r²SCAN+rVV10 gives NaCl-type BiEr a B_0 of 63 GPa.